optB88-vdW predicts that N substituting for P in chalcopyrite ZnSnP2 [I-42d] (1 in 16) (remark: doubtful: it includes the strain energy of another functional's geometry) has a substitutional energy of 1.0 eV.

SOGGA predicts that the (100) surface plane of ZnInNO [Pca21] (thickness t = 8.8 Å) has an EA of 4.8 eV.

DFT (PBEsol) predicts that the (11-20) surface plane of Sr2BiI [R-3m] (thickness t = 7.3 Å) has an EA of 3.2 eV.

DFT (PBEsol) gives Cu_Ga in BaAu2GaGe [Cmme] (substituted fraction x = 1/6) a mean density of states in a window of roughly ±0.4 eV centred on EF of 0.501 states/eV per atom.

PET-OMat-S (machine-learned potential) gives TiNb2SiGe5 [C2] a vt (polycrystal) of 3.557 km/s and a Debye temperature from elastic constants of 464.5 K.

DFT (PBEsol) predicts that the (001) surface plane of Na4TlI5 [Immm] (thickness t = 11.5 Å) has an E_vac − E_VBM of 4.9 eV.

HSEsol gives BaSrSn4O6 [Amm2] (remark: doubtful: it includes the strain energy of another functional's geometry) a mixing energy relative to BaSn2O3 and SrSn2O3 in the Cmcm structure of -2.830 meV/atom.

r²SCAN+D3(BJ) gives the (010) surface plane of In2PSb [P21/m] (thickness t = 11.0 Å) (remark: doubtful: it includes the strain energy of another functional's geometry) a surface energy of 0.6 J/m2.

MS-B86bl predicts that a (001) film of Sr2SbBr (about 10 Å thick ({100} on the underlying cubic axes), with P for the outermost Sb) has an E_vac − E_VBM of 3.3 eV.

Measurements on undoped Mg3Pb3P2TeO14 (trigonal, P321) find a band gap of 4.96 eV. TM gives As_P in Mg3Pb3P2TeO14 [P321] (substituted fraction x = 1/4) a computed widest DOS gap near the Fermi level EF of 3.360 eV and a computed electronic gap between occupied and empty levels of 3.360 eV.

HISS predicts that VPd5 [Cmmm] has a computed energy band gap of 0.0 eV.

DFT (PBEsol) predicts that neutral v_Ga (next to 1 Ga and 3 S) in a sheet of Ga2TeS (48-atom cell, μi = μi(pure element)) (remark: doubtful) has an E_form of 2.5 eV.

Stillinger-Weber (force field) gives Cd4ZnS3Se2 [Cm] a shear modulus (VRH average) of 36.11 GPa, a modulus of elasticity (Hill average) of 90.72 GPa, a ν_VRH of 0.256, a vL (polycrystal) of 4.631 km/s, a vt (polycrystal) of 2.652 km/s and a Debye temperature from elastic constants of 300.5 K.

r2SCAN meta-GGA gives As_Cu in delafossite LaCuO2 (substituted fraction x = 1/8) a net spin magnetisation per cell of 2 Bohr magnetons.

DFT-LDA gives the (0001) surface plane of CrRu3 [P63/mmc] (thickness t = 4.2 Å) an E_vac − EF of 5.2 eV.

HSE06 hybrid DFT gives the (100) surface plane of Mg2La2Sb2N [I4/mmm] (thickness t = 9.1 Å) (remark: doubtful: it includes the strain energy of another functional's geometry) a surface energy of 0.9 J/m2.